Computed values

When V_Ge⁰ (site 7 of 11) in SnGe₁₅ [Amm2, orthorhombic] (32-atom cell, Sn-rich) is calculated with BEEF-vdW (remark: doubtful: it includes the strain energy of another functional's geometry), the formation energy is 0.83 eV.
We ran BLYP on Li substituting for Mg in ScGaMgO4 [R3m] (1 in 4) and found that its net spin moment of the cell is 0.974 μB and its largest spin moment on one atom is 0.217 μB.
We ran WC on a (110) film of IrIn2 (about 9 Å thick) (remark: doubtful) and found that its density of states within about 0.2 eV of the Fermi level is 0.468 states/eV per atom.
We ran PET-OMat-S (machine-learned potential) on Cu_Ga⁰ (4-fold site) in La₂Cu₄Ga₃Sn [P-4m2, tetragonal] (30-atom cell, from the pure elements) and found that its formation energy is 0.81 eV.
We ran PET-OMat-S (machine-learned potential) on the (101) surface of FeAu4 [I4/mmm] (8.4 Å film) and found that its surface energy is 0.99 J/m².
We ran DFT-PBEsol on the (10-11) facet of PtAu₂ [P-3m1, trigonal] (11.6 Å film) and found that its density of states within about 0.2 eV of the Fermi level is 0.477 states/eV per atom.
We ran DFT-PBEsol on Ti₃Au₃Zn₃Al₂Ga [P-1, triclinic] and found that its formation energy is -0.41 eV per atom.
When the (110) facet of Zn₂PAt [I-42d, tetragonal] (8.5 Å film) is calculated with HSE12, the calculated smallest direct gap is 3.089 eV.